DFT results

LiPt2 (space group Fd-3m), neutral Pt vacancy, Pt-rich by r2SCAN meta-GGA -> energy of formation 1.9 eV
monoclinic Cd3TeO6, neutral missing cadmium atom, Cd-rich by r2SCAN meta-GGA -> energy of formation 5.7 eV